Calculated properties

We ran PET-OMat-S (machine-learned potential) on cadmium replacing platinum in PtAsCu6 in Fm-3m (on 1 of 4 sublattice sites) and found that its substitution energy is 1.22 eV.

We ran SevenNet-0 (machine-learned potential) on hydrogen replacing oxygen (site 4 of 4) in SnTiHf2O8 in P2 (on 1 of 32 sublattice sites) and found that its substitution energy is 3.89 eV.

When zinc replacing aluminum (site 2 of 2) in ordered In0.6Al0.4P0.2As0.8 in Cm (on 1 of 6 sublattice sites) is calculated with PET-OMat-S (machine-learned potential), the substitution energy is 0.79 eV.

When bismuth replacing tin in SnTaSe4 in P2/m (on 1 of 4 sublattice sites) is calculated with PET-OMat-S (machine-learned potential) (remark: doubtful: it includes the strain energy of another functional's geometry), the substitution energy is 0.30 eV.